{"compound": "Fr2NaSbCl6", "space_group": "Fm-3m", "method": "r2SCAN+rVV10", "Bader volume averaged over Fr sites [Å³]": 42.4, "Bader volume averaged over Na sites [Å³]": 8.8, "Bader volume averaged over Sb sites [Å³]": 17.9, "Bader volume averaged over Cl sites [Å³]": 33.0}
{"compound": "Ga3ZnNi4Sc2", "space_group": "P-4m2", "method": "DFT-r2SCAN", "Bader volume averaged over Sc sites [Å³]": 11.4, "Bader volume averaged over Ni sites [Å³]": 15.5, "Bader volume averaged over Zn sites [Å³]": 13.9, "Bader volume averaged over Ga sites [Å³]": 16.0}
{"compound": "VRh6Al", "space_group": "P4/mmm", "method": "DFT-r2SCAN", "Bader volume averaged over V sites [Å³]": 9.1, "Bader volume averaged over Rh sites [Å³]": 15.6, "Bader volume averaged over Al sites [Å³]": 5.5}
{"compound": "LaCF", "space_group": "C2/m", "method": "DFT-r2SCAN", "Bader volume averaged over La sites [Å³]": 20.2, "Bader volume averaged over C sites [Å³]": 15.2, "Bader volume averaged over F sites [Å³]": 14.3}
{"compound": "ZnPdIrHf", "space_group": "F-43m", "method": "DFT-r2SCAN", "Bader volume averaged over Hf sites [Å³]": 12.1, "Bader volume averaged over Ir sites [Å³]": 21.7, "Bader volume averaged over Pd sites [Å³]": 17.5, "Bader volume averaged over Zn sites [Å³]": 11.7}
{"compound": "Ca2AgGa7", "space_group": "P4mm", "method": "DFT-r2SCAN", "Bader volume averaged over Ca sites [Å³]": 14.7, "Bader volume averaged over Ag sites [Å³]": 24.4, "Bader volume averaged over Ga sites [Å³]": 20.6}
{"compound": "BiTlMg", "space_group": "Pnma", "method": "r2SCAN+rVV10", "Bader volume averaged over Mg sites [Å³]": 8.4, "Bader volume averaged over Tl sites [Å³]": 31.7, "Bader volume averaged over Bi sites [Å³]": 48.6}
{"compound": "CdTl3Rb3Br8", "space_group": "R-3m", "method": "r2SCAN+rVV10", "Bader volume averaged over Rb sites [Å³]": 28.7, "Bader volume averaged over Tl sites [Å³]": 33.6, "Bader volume averaged over Cd sites [Å³]": 17.5, "Bader volume averaged over Br sites [Å³]": 40.9}
{"compound": "Ag2CoF4", "space_group": "Pbca", "method": "r2SCAN+U", "Bader volume averaged over Ag sites [Å³]": 19.2, "Bader volume averaged over Co sites [Å³]": 8.7, "Bader volume averaged over F sites [Å³]": 12.1}
{"compound": "NbTi4La3Ba3O18", "space_group": "R3m", "method": "DFT-r2SCAN", "Bader volume averaged over Ba sites [Å³]": 20.1, "Bader volume averaged over La sites [Å³]": 18.3, "Bader volume averaged over Ti sites [Å³]": 6.8, "Bader volume averaged over Nb sites [Å³]": 9.0, "Bader volume averaged over O sites [Å³]": 12.3}
{"compound": "HfTe", "space_group": "I41md", "method": "DFT-r2SCAN", "Bader volume averaged over Hf sites [Å³]": 17.3, "Bader volume averaged over Te sites [Å³]": 29.7}
{"compound": "Ga2Au2ZrCa", "space_group": "P-6m2", "method": "DFT-r2SCAN", "Bader volume averaged over Ca sites [Å³]": 14.2, "Bader volume averaged over Zr sites [Å³]": 14.5, "Bader volume averaged over Au sites [Å³]": 27.5, "Bader volume averaged over Ga sites [Å³]": 18.9}
{"compound": "AlZn5Y2", "space_group": "Cmcm", "method": "DFT-r2SCAN", "Bader volume averaged over Y sites [Å³]": 16.7, "Bader volume averaged over Zn sites [Å³]": 19.3, "Bader volume averaged over Al sites [Å³]": 20.4}
{"compound": "BaAg8Zn4", "space_group": "I4/mmm", "method": "DFT-r2SCAN", "Bader volume averaged over Ba sites [Å³]": 24.2, "Bader volume averaged over Ag sites [Å³]": 19.5, "Bader volume averaged over Zn sites [Å³]": 14.8}
{"compound": "C8H14O10S2", "space_group": "P21", "method": "r2SCAN+rVV10", "Bader volume averaged over C sites [Å³]": 7.4, "Bader volume averaged over H sites [Å³]": 5.3, "Bader volume averaged over O sites [Å³]": 16.2, "Bader volume averaged over S sites [Å³]": 5.6}
{"compound": "AuAg2F3", "space_group": "C2/m", "method": "DFT-r2SCAN", "Bader volume averaged over Ag sites [Å³]": 15.8, "Bader volume averaged over Au sites [Å³]": 22.2, "Bader volume averaged over F sites [Å³]": 12.7}